Calculated properties

| Compound | Symmetry | Theory | Calculated band gap Eg [eV] |
|---|---|---|---|
| InO | I4/mmm, tetragonal | GW (G0W0 from r²SCAN) | 1.9 |